DFT results

Calculations on AlB5N5As in P-6m2 with RPA@r2SCAN yield a formation energy of 0.0 eV per atom.
With LDA, we obtain for gamma-MoC in P-6m2 a formation energy of -0.3 eV per atom. Measurements on it find a formation enthalpy of -0.0435 eV/atom (simple hexagonal, 298 K).